## L12 NbRh3, -3% biaxial strain parallel to (111), zero out-of-plane strain
r²SCAN results
lowest optical phonon at the zone centre (negative if imaginary): 159.6 cm⁻¹

## SnO (space group Pca21), at 4 GPa
HSE06 results
remark: doubtful: the cell's symmetry or starting geometry may have kept it from a lower structure
theoretical band gap: 1.90 eV
experiment: SnO (P4/nmm) at ambient pressure: band gap 0.7 eV (indirect, approximate)

## Sr6SnS8 (space group No. 225)
RS-DDH results
theoretical smallest direct gap: 2.686 eV

## AuAg2 (space group No. 12), -2.25% (001) biaxial strain
EAM (force field) results
remark: without LO-TO splitting
highest zone-center phonon: 177 cm⁻¹

## Hf3ZrB2S2 (space group No. 156)
HSE06 results
theoretical band gap: 0.00 eV

## HfPSe (space group No. 71)
PET-OMat-S (machine-learned potential) results
lowest optical phonon at the zone centre (negative if imaginary): 93.43 cm⁻¹

## Sn3AsO4F3 (space group No. 146), lattice fixed to that of Sn3PO4F3
DD-r²SCANH results
theoretical band gap: 5.61 eV

## MnPt8 (space group I4/mmm)
MACE-MPA-0 (machine-learned potential) results
volume: 15.4 Å³ per atom